According to derived from harmonic phonons (r2SCAN, with PBE+U's Born charges), VO (Pmmn, no. 59) has a r2SCAN harmonic volumetric specific heat at 298 K of 3.35 MJ/(m³·K).